Simulation summary

| crystal | symmetry | case | method | remark | result |
|---|---|---|---|---|---|
| monoclinic ordered AlP₀.₇₅As₀.₂₅ | Pm, #6 | - | WC | - | reciprocal of the direction-averaged inverse hole effective mass 0.391 m_e |
| rhombohedral ordered Mg₀.₅Zn₀.₅Se | R3m, #160 | - | LDA | - | reciprocal of the direction-averaged inverse hole effective mass 0.318 m_e; Voigt–Reuss–Hill shear modulus 17.59 GPa; Young's modulus (Voigt–Reuss–Hill average) 48.30 GPa; elastic tensor component C11 93.40 GPa; elastic tensor component C12 50.01 GPa |
| orthorhombic AlBN₂ | Pmm2, #25 | at 4.5 GPa | GLLB-SC | doubtful | reciprocal of the direction-averaged inverse hole effective mass 1.192 m_e |
| monoclinic disilver carbonate | - | ε_[010] = -2.4%, uniaxial | PBEsol | doubtful | reciprocal of the direction-averaged inverse hole effective mass 1.068 m_e |
| monoclinic HfO₈Si₃ | P2, #3 | - | LDA | doubtful | reciprocal of the direction-averaged inverse hole effective mass 2.056 m_e |
| orthorhombic InN₅Sc₂Y₂ | Immm, #71 | - | PBEsol | - | reciprocal of the direction-averaged inverse hole effective mass 0.425 m_e |
| orthorhombic titanium orthosilicate | Pnc2, #30 | -2% (001) biaxial strain | PBE | - | reciprocal of the direction-averaged inverse hole effective mass 1.692 m_e; E_strain 13.01 meV per atom; average in-plane stress (σ_xx + σ_yy)/2 (tensile > 0) -10.94 GPa |
| orthorhombic Mg₂PbSSe₂ | Cmc2₁, #36 | - | optB88-vdW | - | reciprocal of the direction-averaged inverse hole effective mass 1.118 m_e |
| tetragonal CaO₆PbZr₂ | P4/mmm, #123 | - | PBE | doubtful | reciprocal of the direction-averaged inverse hole effective mass 1.605 m_e |
| monoclinic STeW | Cm, #8 | ε_[100] = -2.4%, uniaxial | LDA | - | reciprocal of the direction-averaged inverse hole effective mass 0.902 m_e |
| InCl | I4/mmm | - | LDA | - | reciprocal of the direction-averaged inverse hole effective mass 0.521 m_e |
| KInSe2 | I-42d | +1% biaxial strain in the (001) plane | PBE | - | reciprocal of the direction-averaged inverse hole effective mass 0.632 m_e; E_strain 0.725 meV per atom; average in-plane stress (σ_xx + σ_yy)/2 (tensile > 0) 0.337 GPa |
| Cd5ZnS5Se | P2 | - | GLLB-SC | - | reciprocal of the direction-averaged inverse hole effective mass 0.370 m_e |
| Hf2ZrTiO8 | I-42m | - | r²SCAN | - | reciprocal of the direction-averaged inverse hole effective mass 1.645 m_e |
| tetragonal lead(II) zirconate | P4mm, #99 | +1.2% (100) biaxial strain | PBEsol | doubtful | reciprocal of the direction-averaged inverse hole effective mass 0.551 m_e |
| Si2GeO6 | C2 | +1.6% biaxial strain in the (001) plane | GLLB-SC | doubtful | reciprocal of the direction-averaged inverse hole effective mass 3.866 m_e |